| crystal | case | method | remark | result |
|---|---|---|---|---|
| the aqueous cleavage of the Si-O bond of Si(CH2Cl)(OH)2-OSiH3 (a cluster model of a low-k film or a silane's monolayer) by H3PO4 | 3 further explicit waters, etchant at 1 mol/L, associative path | PBE0-D3(BJ)/SMD//B3LYP-D4 | this method missed its lab check | maximum Gibbs energy rise from the reactants or any minimum to a later transition state at 25 °C 71.8 kJ mol⁻¹; decadic logarithm of the Eyring–Polanyi rate per bond in s⁻¹ at 25 °C with etchant at 1 mol dm⁻³ 0.2 |
| thermal ALD cycle RuOF4 / purge / SiH4 / purge for Ru on Ru(0001) | doses: 10 Pa for 2 s then 100 Pa for 10 s, with 5 s purges | a mean-field microkinetic model on RPBE//rev-vdW-DF2 (worse than guessing on published processes) | this model missed its lab check; some by-products' volatility is assumed; no growth of Ru, with solid RuO2 favoured; that may be false, as this functional puts deposition too far uphill | net number of Ru atoms deposited per unit area per cycle at 300 °C 0.00 atoms/nm² |